Compound; Functional; Remark; Log10 of the forward rate constant in s⁻¹ (200 °C); Log10 of the forward rate constant in s⁻¹ (300 °C); Log10 of the forward rate constant in s⁻¹ (400 °C); Log10 of the backward rate constant in s⁻¹ (300 °C, per site at unit coverages)
IrH(PF3)3* → IrH(PF3)2* + PF3* on Si-terminated IrSi(011) (lattice parameters b < a < c); harmonic transition-state theory on r2SCAN+rVV10//rev-vdW-DF2; the same calculation in rev-vdW-DF2 missed its lab check on barriers; 2.2; 4.2; 5.6; -4.9
decomposition step of surface-bound cyclic C(CH2CH3)CH2CH2CH2CH2CH2 to cyclic C(CH2CH3)CH2CH2CH2CH2CH plus adsorbed H on Ru(0001); harmonic transition-state theory on RPBE//rev-vdW-DF2; -; 8.5; 9.3; 9.8; 3.6